shorted thin-film capacitor of wurtzite-structured Al0.67Sc0.33N(0001) with Ti-terminated TiN(111) as top and bottom electrodes, 8 cation planes thick, ordered alloy with zigzag chains of the rarer cation, rock-salt TiN strained to fit the film, abrupt single-domain model, polarized from bottom to top, with one added N atom in the layer of cation plane 4 from the bottom, one per 55 Å², neutral cell, planes counted from the interface that the polarization points away from by r2SCAN+rVV10 (remark: not checked against measurements; the electrode is strained by up to 5.6%) -> DOS at the Fermi level in cation layer 1 0.077 per eV per cation, DOS at the Fermi level in cation layer 2 0.0063 per eV per cation, DOS at the Fermi level in cation layer 3 0.0039 per eV per cation, DOS at the Fermi level in cation layer 4 0.0039 per eV per cation, DOS at the Fermi level in cation layer 5 0.0027 per eV per cation, DOS at the Fermi level in cation layer 6 0.0013 per eV per cation
the reaction SiH(CH3)3* → Si(CH3)3* + H* on Ru(0001) precovered with 3.1 Me-amd per nm², 1.59 nm² cell, Me-amd: N,N'-dimethylacetamidinate by harmonic transition-state theory on optB88-vdW//rev-vdW-DF2 (remark: the same calculation in rev-vdW-DF2 missed its lab check on clean surfaces' barriers; the barrier may be too high, as the path starts above the reactants' lowest state; may be too fast, as any rise to the separated fragments isn't counted) -> log10 of the rate constant of the forward reaction in s⁻¹ at 200 °C -3.2, log10 of the rate constant of the forward reaction in s⁻¹ at 300 °C -0.9, log10 of the rate constant of the forward reaction in s⁻¹ at 400 °C 0.6, log10 of the reactive sticking probability at 300 °C, assuming no blocking by the layer -12.2
bare (-111) surface of monoclinic HfO2, surface Hf atom (bonded to 6 O, and to C of the adsorbate; 0.7 Å below the adsorbate-free surface's top heavy atom) beside the adsorbed product of the step GaEt3 → GaEt2* + Et*, areal coverage of 0.76 per square nanometer by r2SCAN ΔSCF on r2SCAN+rVV10 geometries (remark: its lab check passed, but had no case like this; the product may have lower forms; less sure for a transition metal in a compound) -> Hf 4f7/2 binding energy shift relative to the substrate peak -0.48 eV, Hf 4f7/2 XPS shift due to initial-state effects, measured from the substrate's own peak -0.51 eV, relaxation contribution to the Hf 4f7/2 chemical shift with respect to the substrate peak 0.03 eV
pristine Co(0001), surface Co atom (bonded to 9 Co, and to N of the adsorbate; 0.2 Å above the adsorbate-free surface's top heavy atom) beside intact adsorbed NF3, areal coverage of 1.19 per square nanometer by PBEsol ΔSCF on r2SCAN+rVV10 geometries (remark: its lab check passed, but had no case like this; its calibration, in a metal, may not carry over; at best metastable, as a reacted form is lower; about the mean of a spin-split line) -> BE(Co 2p3/2) relative to the Fermi edge with single-line experimental calibration 778.25 eV
clean (010) surface of β-Ga2O3, surface Ga atom (bonded to 3 O, and to Cl of the adsorbate; level with the adsorbate-free surface's top heavy atom; one of 3 alike) beside reacted SiH2Cl2 (split into SiH2 (on O) and 2 × Cl (on Ga)), areal coverage of 0.73 per square nanometer by r2SCAN+rVV10 (remark: the surface is metastable, as it has a lower form; other products may be lower) -> shortest Ga–O bond length 1.84 angstrom, longest Ga–O bond length 1.97 angstrom, surface–adsorbate Ga–Cl bond length 2.14 angstrom
SiH2Cl2(a) → SiHCl2(a) + H(a) on Si-terminated Mo3Si(110) predosed to a coverage of 5.9 I atoms/nm², 1.35 nm² of surface per periodic cell by RPBE//rev-vdW-DF2 (remark: an adsorbed state may be short-lived; the reactant is unbound in this method, so this means little) -> ETS − EIS, with the adsorbed reactant as initial state 2.02 eV
bare MgO(100), band of the antisymmetric deformation of CH3 bonded to Mg and Si (mixed with the antisymmetric deformation of CH3 bonded to N; antisymmetric deformation of CH3 bonded to Si; 3 modes per cell) at the reacting site after the step SiMe3(NMe2) → SiMe3* + NMe2*, cell covering 1.4 square nanometres by r2SCAN+rVV10 (remark: the product may have lower forms) -> weight of the assigned motion in the band 61 %
w-AlN, tin dopant on an aluminum site, charge 0, spin 1/2, about Cs symmetry, nucleus: N with 4 Al at 1.89 to 1.90 Å, 3.49 Å from the atom with the most spin by HSE06 (remark: this charge is never the stable one) -> isotropic part of the nitrogen-14 hyperfine tensor 7.07 MHz, axial part b of the ¹⁴N hyperfine interaction (A∥ = a_iso + 2b) 0.51 MHz, ¹⁴N NQCC -0.08 MHz, N↑ − N↓ in the atom's Voronoi cell 0.015 electrons, spin-up minus spin-down s occupation in the atom's PAW sphere 0.002 electrons, p contribution to the site's PAW-sphere spin magnetisation 0.005 electrons